DFT results

crystal & symmetry & case & theory & remark & result \\
\hline
Cu2 S2 Tl1 & I4/mmm & r²SCAN geometry & HSE06 & - & Sharvin conductance per unit area through the (001) plane 0.167 ×10¹⁵ S/m²; Sharvin conductance per unit area through the (100) plane 0.415 ×10¹⁵ S/m²; Sharvin conductance per unit area through the (110) plane 0.394 ×10¹⁵ S/m²; Sharvin conductance per unit area through the (101) plane 0.403 ×10¹⁵ S/m²; Sharvin conductance per unit area through the (111) plane 0.390 ×10¹⁵ S/m² \\
Hf3Ni4Ge4 & Immm & r2SCAN structure, axes a < b < c & LAK & - & Sharvin conductance per unit area through the (111) plane 0.217 ×10¹⁵ S/m² \\
Ca2 Mg1 Pd2 & Immm & - & LAK & not checked against measurements & Sharvin conductance per unit area through the (001) plane 0.438 ×10¹⁵ S/m²; Sharvin conductance per unit area through the (100) plane 0.546 ×10¹⁵ S/m²; Sharvin conductance per unit area through the (010) plane 0.519 ×10¹⁵ S/m²; Sharvin conductance per unit area through the (110) plane 0.554 ×10¹⁵ S/m²; Sharvin conductance per unit area through the (101) plane 0.561 ×10¹⁵ S/m²; Sharvin conductance per unit area through the (011) plane 0.514 ×10¹⁵ S/m² \\
Cd1 P1 Pt5 & P4/mmm & r²SCAN geometry & r2SCAN & - & Sharvin conductance per unit area through the (001) plane 0.454 ×10¹⁵ S/m²; Sharvin conductance per unit area through the (100) plane 0.471 ×10¹⁵ S/m²; Sharvin conductance per unit area through the (110) plane 0.470 ×10¹⁵ S/m²; Sharvin conductance per unit area through the (101) plane 0.483 ×10¹⁵ S/m²; Sharvin conductance per unit area through the (111) plane 0.484 ×10¹⁵ S/m² \\
Ge1 Rh2 & Pnma & r²SCAN geometry, b < a < c setting & r2SCAN & - & Sharvin conductance per unit area through the (001) plane 0.543 ×10¹⁵ S/m²; Sharvin conductance per unit area through the (100) plane 0.491 ×10¹⁵ S/m²; Sharvin conductance per unit area through the (010) plane 0.478 ×10¹⁵ S/m²; Sharvin conductance per unit area through the (110) plane 0.486 ×10¹⁵ S/m²; Sharvin conductance per unit area through the (101) plane 0.521 ×10¹⁵ S/m²; Sharvin conductance per unit area through the (011) plane 0.514 ×10¹⁵ S/m² \\
Ca1 Li1 Sn1 & P6̄m2 & r²SCAN geometry & HSE06 & - & Sharvin conductance per unit area through the (0001) plane 0.182 ×10¹⁵ S/m²; Sharvin conductance per unit area through the (101̄0) plane 0.222 ×10¹⁵ S/m²; Sharvin conductance per unit area through the (112̄0) plane 0.227 ×10¹⁵ S/m²; Sharvin conductance per unit area through the (101̄1) plane 0.223 ×10¹⁵ S/m² \\
IrGe & Pnma & r2SCAN structure, axes b < a < c & PBEsol & - & Sharvin conductance per unit area through the (001) plane 0.659 ×10¹⁵ S/m²; Sharvin conductance per unit area through the (100) plane 0.504 ×10¹⁵ S/m²; Sharvin conductance per unit area through the (010) plane 0.813 ×10¹⁵ S/m²; Sharvin conductance per unit area through the (110) plane 0.761 ×10¹⁵ S/m²; Sharvin conductance per unit area through the (101) plane 0.542 ×10¹⁵ S/m²; Sharvin conductance per unit area through the (011) plane 0.810 ×10¹⁵ S/m² \\
Au2 Ga2 Sr1 & P4/nmm & r²SCAN geometry & HSE06 & - & Sharvin conductance per unit area through the (001) plane 0.325 ×10¹⁵ S/m²; Sharvin conductance per unit area through the (100) plane 0.648 ×10¹⁵ S/m²; Sharvin conductance per unit area through the (110) plane 0.610 ×10¹⁵ S/m²; Sharvin conductance per unit area through the (101) plane 0.624 ×10¹⁵ S/m²; Sharvin conductance per unit area through the (111) plane 0.598 ×10¹⁵ S/m² \\
Pt1 Si1 Zr1 & Pnma & r²SCAN geometry, b < a < c setting & LAK & - & Sharvin conductance per unit area through the (001) plane 0.0498 ×10¹⁵ S/m²; Sharvin conductance per unit area through the (100) plane 0.0445 ×10¹⁵ S/m²; Sharvin conductance per unit area through the (010) plane 0.0645 ×10¹⁵ S/m²; Sharvin conductance per unit area through the (110) plane 0.0616 ×10¹⁵ S/m²; Sharvin conductance per unit area through the (101) plane 0.0477 ×10¹⁵ S/m²; Sharvin conductance per unit area through the (011) plane 0.0616 ×10¹⁵ S/m² \\
Ca1 Rh2 Si2 & I4/mmm & r²SCAN geometry & r2SCAN+SOC & - & Sharvin conductance per unit area through the (001) plane 0.526 ×10¹⁵ S/m²; Sharvin conductance per unit area through the (100) plane 0.422 ×10¹⁵ S/m²; Sharvin conductance per unit area through the (110) plane 0.415 ×10¹⁵ S/m²; Sharvin conductance per unit area through the (101) plane 0.438 ×10¹⁵ S/m²; Sharvin conductance per unit area through the (111) plane 0.423 ×10¹⁵ S/m² \\
Ge2 Pt3 & Cmcm & r²SCAN meta-GGA geometry, axes labelled b, c, a from longest to shortest & r2SCAN & - & Sharvin conductance per unit area through the (111) plane 0.679 ×10¹⁵ S/m² \\
B4 Lu1 & P4/mbm & r²SCAN geometry & r2SCAN+SOC & - & Sharvin conductance per unit area through the (001) plane 0.357 ×10¹⁵ S/m²; Sharvin conductance per unit area through the (100) plane 0.214 ×10¹⁵ S/m²; Sharvin conductance per unit area through the (110) plane 0.208 ×10¹⁵ S/m²; Sharvin conductance per unit area through the (101) plane 0.322 ×10¹⁵ S/m²; Sharvin conductance per unit area through the (111) plane 0.299 ×10¹⁵ S/m² \\
A15 Mo₃Ir & - & r²SCAN geometry & PBEsol & the lattice has imaginary phonons at 295 K in one or more functionals & Sharvin conductance per unit area through the (001) plane 0.816 ×10¹⁵ S/m²; Sharvin conductance per unit area through the (110) plane 0.901 ×10¹⁵ S/m²; Sharvin conductance per unit area through the (111) plane 0.957 ×10¹⁵ S/m² \\
In & I4/mmm & - & r2SCAN & not checked against measurements & Sharvin conductance per unit area through the (001) plane 1.08 ×10¹⁵ S/m²; Sharvin conductance per unit area through the (100) plane 0.965 ×10¹⁵ S/m²; Sharvin conductance per unit area through the (110) plane 1.04 ×10¹⁵ S/m²; Sharvin conductance per unit area through the (101) plane 1.02 ×10¹⁵ S/m²; Sharvin conductance per unit area through the (111) plane 1.02 ×10¹⁵ S/m²; orientation-averaged ballistic conductance per unit area 1.02 ×10¹⁵ S/m² \\
Al1 Hf1 Pt1 & P6̄2c & r²SCAN geometry & HSE06 & - & Sharvin conductance per unit area through the (0001) plane 0.316 ×10¹⁵ S/m²; Sharvin conductance per unit area through the (101̄0) plane 0.157 ×10¹⁵ S/m²; Sharvin conductance per unit area through the (112̄0) plane 0.159 ×10¹⁵ S/m²; Sharvin conductance per unit area through the (101̄1) plane 0.248 ×10¹⁵ S/m² \\
B6 Ca3 Rh8 & Fmmm & crystal structure from r²SCAN, cell edges a, b, c in order of increasing length & PBEsol & - & Sharvin conductance per unit area through the (111) plane 0.361 ×10¹⁵ S/m² \\
BaPtSn3 & I4mm & r2SCAN structure & PBEsol & - & Sharvin conductance per unit area through the (001) plane 0.288 ×10¹⁵ S/m²; Sharvin conductance per unit area through the (100) plane 0.373 ×10¹⁵ S/m²; Sharvin conductance per unit area through the (110) plane 0.372 ×10¹⁵ S/m²; Sharvin conductance per unit area through the (101) plane 0.369 ×10¹⁵ S/m²; Sharvin conductance per unit area through the (111) plane 0.370 ×10¹⁵ S/m² \\
Y3Au2 & P4/mbm & r2SCAN structure & HSE06 & - & Sharvin conductance per unit area through the (001) plane 0.337 ×10¹⁵ S/m²; Sharvin conductance per unit area through the (100) plane 0.271 ×10¹⁵ S/m²; Sharvin conductance per unit area through the (110) plane 0.257 ×10¹⁵ S/m²; Sharvin conductance per unit area through the (101) plane 0.331 ×10¹⁵ S/m²; Sharvin conductance per unit area through the (111) plane 0.322 ×10¹⁵ S/m² \\
Ag1 Ca1 & Cmcm & - & RPBE & not checked against measurements & Sharvin conductance per unit area through the (111) plane 0.533 ×10¹⁵ S/m²; orientation-averaged ballistic conductance per unit area 0.514 ×10¹⁵ S/m² \\
Al1 Lu2 Ni2 & Immm & crystal structure from r²SCAN, cell edges a, b, c in order of increasing length & r2SCAN+SOC & - & Sharvin conductance per unit area through the (111) plane 0.589 ×10¹⁵ S/m² \\
MgAg2In & Fm-3m & - & LAK & not checked against measurements; the lattice has imaginary phonons at 295 K in one or more functionals & Sharvin conductance per unit area through the (001) plane 0.605 ×10¹⁵ S/m²; Sharvin conductance per unit area through the (110) plane 0.602 ×10¹⁵ S/m²; Sharvin conductance per unit area through the (111) plane 0.629 ×10¹⁵ S/m²; orientation-averaged ballistic conductance per unit area 0.612 ×10¹⁵ S/m² \\
antiperovskite Ca₃TlN & - & r²SCAN geometry & r2SCAN+SOC & - & Sharvin conductance per unit area through the (001) plane 0.301 ×10¹⁵ S/m²; Sharvin conductance per unit area through the (110) plane 0.342 ×10¹⁵ S/m²; Sharvin conductance per unit area through the (111) plane 0.365 ×10¹⁵ S/m² \\
YIrGe2 & Immm & r2SCAN structure, axes a < b < c & LAK & - & Sharvin conductance per unit area through the (001) plane 0.186 ×10¹⁵ S/m²; Sharvin conductance per unit area through the (100) plane 0.423 ×10¹⁵ S/m²; Sharvin conductance per unit area through the (010) plane 0.182 ×10¹⁵ S/m²; Sharvin conductance per unit area through the (110) plane 0.399 ×10¹⁵ S/m²; Sharvin conductance per unit area through the (101) plane 0.419 ×10¹⁵ S/m²; Sharvin conductance per unit area through the (011) plane 0.186 ×10¹⁵ S/m² \\
Ga1 Pt3 & P4/mbm & r²SCAN geometry & HSE06 & - & Sharvin conductance per unit area through the (001) plane 0.387 ×10¹⁵ S/m²; Sharvin conductance per unit area through the (100) plane 0.526 ×10¹⁵ S/m²; Sharvin conductance per unit area through the (110) plane 0.530 ×10¹⁵ S/m²; Sharvin conductance per unit area through the (101) plane 0.509 ×10¹⁵ S/m²; Sharvin conductance per unit area through the (111) plane 0.514 ×10¹⁵ S/m² \\